DFT results

bare Ru(0001), reaction C5HF6O2* + H2O → Hhfac + OH* at a full inhibitor layer of hexafluoroacetylacetone (enol) (bound by Hhfac → C5HO2F6* + ½ H2; 2.5 per nm²), 1.57 nm² cell by r²SCAN+rVV10 => Bader charge of the reacting F atom at the transition state -0.68 e, Bader charge of the reacting H atom at the transition state 0.63 e
Mo(110) with 0.9 F/nm² on the terrace, etch step *MoOF3 + *F → MoOF4(g) (the Mo is an adatom, and takes F from the terrace), 1.12 nm² cell by r²SCAN+rVV10 (remark: other bonds change too) => Bader charge of the reacting F atom at the transition state -0.75 e